{"compound": "In3Te2S", "space_group": "P-3m1", "system": "-1.5% biaxial strain in the (0001) plane", "method": "DFT-PBE", "volume [Å³ per atom]": 28.1}